DFT results

[a dielectric-dependent hybrid + spin-orbit coupling] interface of β-Al1.25Ga0.75O3 with β-Al0.75Ga1.25O3, coherently strained to (−201)-oriented β-Al0.75Ga1.25O3 (remark: this method failed a lab check: barrier for holes): hole barrier from the first layer into the second = -0.155 eV